barium tetrafluoroborate (Ba(BF4)2) (C2/m) by GGA-PBE → magnetic moment 0.00 Bohr magnetons per atom